Computed values

amorphous Si3N4, surface groups: 4.3 NH2/nm² + 4.3 NH/nm², reaction N-H* + Hf(NMe2)4 → N-Hf(NMe2)3* + HNMe2 (Hf(NMe2)4 = tetrakis(dimethylamido)hafnium) at a full inhibitor layer of HCOOH (bound by HCOOH + NH2* → CHO2* + NH3; 4.3 per nm²), less one molecule per cell,, 1.16 nm² cell; r2SCAN+rVV10 (remark: not checked against measurements; an unconfirmed saddle; its edge-sharing tetrahedra may be unusually reactive; one patch of a glass that a learned potential made; the slab has a lower form); transition-state energy (relative to the separated reactants) -0.49 eV; activation barrier (from the adsorbed state) 0.64 eV; shift of the transition-state energy by the inhibitor (inhibited less uninhibited surface, each at its best site) 0.42 eV
clean W(110), reaction [CHO2]* + HfCl4 → Cl* + [CHO2]HfCl3* at a full inhibitor layer of HCOOH (bound by HCOOH → CHO2* + ½ H2; 7.4 per nm²), 1.48 nm² cell; optB88-vdW//r2SCAN+rVV10 (remark: not checked against measurements; from a constrained structure, not a true saddle); transition-state energy (relative to the separated reactants) 0.57 eV; activation barrier (from the adsorbed state) 2.15 eV
a-SiO2 slab with 4.1 surface OH per nm², reaction O-H* + MoO2Cl2 → O-MoO2Cl* + HCl at a full inhibitor layer of hexamethyldisilazane (bound by SiMe3(NHSiMe3) + H* → SiC3H9* + SiC3H11N; 2.8 per nm²), less one molecule per cell,, 1.45 nm² cell; ωB97M-V//r2SCAN+rVV10 (remark: not checked against measurements; one patch of a glass that a learned potential made; the slab has a lower form); transition-state energy (relative to the separated reactants) 0.31 eV; activation barrier (from the adsorbed state) 0.87 eV; reaction energy (from the separated reactants to the adsorbed products) -0.31 eV; reaction energy (from the separated reactants to the separated products) 0.08 eV
hydrogenated amorphous silicon carbonitride (a-SiCN:H, 21 at.% H, Si46N32C26H28 cell), reaction Si-H + HF → Si-F + H2 of one molecule with one Si-H bond, lowest found in a search over such bonds; rev-vdW-DF2 on r2SCAN+rVV10 geometries (remark: barely checked against measurements; the glass is a bond-switching model; this glass's gap and easiest reactions may be those of defects; probably about 0.2 eV too low, to judge by coupled cluster on molecules; a higher saddle may lie on the way); transition-state energy (relative to the free gas and the empty glass) 0.34 eV
a-HfO2 slab with 6.7 surface OH per nm², reaction [C5H13O2Si]* + HfCp(NMe2)3 → NMe2* + [C5H13O2Si]Hf(C5H5)(NMe2)2* (HfCp(NMe2)3 = (cyclopentadienyl)tris(dimethylamido)hafnium) at a full inhibitor layer of trimethoxy(propyl)silane (bound by Si(nPr)(OMe)3 + H* → SiC5H13O2* + CH4O; 2.5 per nm²), 1.19 nm² cell; rev-vdW-DF2//r2SCAN+rVV10 (remark: not checked against measurements; from a constrained structure, not a true saddle; one patch of a glass that a learned potential made); transition-state energy (relative to the separated reactants) 2.71 eV; activation barrier (from the adsorbed state) 3.32 eV
clean Cu(111), reaction SiH3(NiPr2) → SiH2(NiPr2)* + H* (SiH3(NiPr2) = (diisopropylamino)silane) at a full inhibitor layer of butanethiol (bound by BuSH → C4H9S* + ½ H2; 6.1 per nm²), less one molecule per cell,, 1.48 nm² cell; optB88-vdW//r2SCAN+rVV10 (remark: not checked against measurements); transition-state energy (relative to the separated reactants) 1.83 eV; activation barrier (from the adsorbed state) 2.57 eV; reaction energy (from the separated reactants to the adsorbed products) 1.35 eV
clean Mo(110), reaction [C6H12BO2]* + MoCl5 → Cl* + [C6H12BO2]MoCl4* at a full inhibitor layer of pinacolborane (bound by HBpin → BC6H12O2* + ½ H2; 2.6 per nm²), 1.54 nm² cell; r2SCAN+rVV10 (remark: not checked against measurements; from a constrained structure, not a true saddle); transition-state energy (relative to the separated reactants) 1.32 eV
clean Ru(0001), reaction HfI4 → HfI3* + I* at a full inhibitor layer of butanal (bound by butanal → C4H7O* + ½ H2; 3.8 per nm²), less one molecule per cell,, 1.57 nm² cell; r2SCAN+rVV10 (remark: not checked against measurements; from a constrained structure, not a true saddle; the inhibitors move aside, over an unknown barrier); transition-state energy (relative to the separated reactants) -4.12 eV; shift of the transition-state energy by the inhibitor (inhibited less uninhibited surface, each at its best site) 1.45 eV
carbon-doped oxide (SiCOH) with one CH3 per Si (amorphous Si22C22O33H66 model), reaction Si-O + HBr → Si-Br + H-O of one molecule with one Si-O bond, at one 1.63 Å bond picked as typical, with the attacked Si bonded to 3 O and 1 C, and the leaving O to 2 Si at an angle of 130° to the bond; rev-vdW-DF2 on r2SCAN+rVV10 geometries (remark: barely checked against measurements; the glass is a bond-switching model; probably about 0.2 eV too low, to judge by coupled cluster on molecules); transition-state energy (relative to the free gas and the empty glass) 1.14 eV; activation barrier (from the molecule's lowest state beside the bond) 1.39 eV
amorphous Al2O3 with 7.2 OH per nm², reaction MoF6 → MoF5* + F* at a full inhibitor layer of butylphosphonic acid (bound by BuPO3H2 + OH* → PC4H10O3* + H2O; 5.4 per nm²), less one molecule per cell,, 1.11 nm² cell; optB88-vdW//r2SCAN+rVV10 (remark: not checked against measurements; a higher saddle may lie on the way; an unconfirmed saddle; one patch of a glass that a learned potential made; the reference layer relaxed to a lower form; the slab has a lower form); transition-state energy (relative to the separated reactants) 0.26 eV; activation barrier (from the adsorbed state) 1.14 eV; shift of the transition-state energy by the inhibitor (inhibited less uninhibited surface, each at its best site) 1.89 eV
4H-SiC(0001), with one OH on each top Si atom, reaction O-H* + MoOCl4 → O-MoCl4(OH)*, 0.98 nm² cell; optB88-vdW//r2SCAN+rVV10 (remark: r2SCAN+rVV10 missed its lab check on barriers; a lower path may exist; on the hexagonally stacked one of this polytype's two terraces); transition-state energy (relative to the separated reactants) 0.65 eV
clean 2×1-reconstructed Si(001) surface with one Sb atom at the nearest like surface site to which the reaction site is not bonded, reaction PH3(g) → PH2* + H* (dissociative adsorption) at the two atoms of one dimer (bare Si and bare Si), 2.36 nm² cell; RPBE//r2SCAN+rVV10 (remark: r2SCAN+rVV10 missed its lab check on barriers); transition-state energy (relative to the separated reactants) -0.02 eV; reverse barrier 1.78 eV
bare TiN(100) surface, reaction Ru(EtCp)2 → C14H17Ru* + H* (by C-H scission, on the surface's metal atoms; Ru(EtCp)2 = bis(ethylcyclopentadienyl)ruthenium) at a full inhibitor layer of trimethoxy(phenyl)silane (bound by SiPh(OMe)3 → SiC8H11O2* + CH3O*; 1.1 per nm²), less one molecule per cell,, 1.78 nm² cell; optB88-vdW//r2SCAN+rVV10 (remark: not checked against measurements; from a constrained structure, not a true saddle; other bonds change too); transition-state energy (relative to the separated reactants) -0.16 eV; activation barrier (from the adsorbed state) 1.20 eV; shift of the transition-state energy by the inhibitor (inhibited less uninhibited surface, each at its best site) -0.37 eV
amorphous Ta2O5 with 4.7 OH per nm², reaction O-H* + MoCl5 → O-MoCl4* + HCl at a full inhibitor layer of bis(dimethylamino)dimethylsilane (bound by SiMe2(NMe2)2 + H* → SiC4H12N* + C2H7N; 3.1 per nm²), less one molecule per cell,, 1.27 nm² cell; HSE06-D3(BJ)//r2SCAN+rVV10 (remark: not checked against measurements; an unconfirmed saddle; one patch of a glass that a learned potential made; other bonds change too; the slab has a lower form); transition-state energy (relative to the separated reactants) -0.69 eV; shift of the transition-state energy by the inhibitor (inhibited less uninhibited surface, each at its best site) 1.76 eV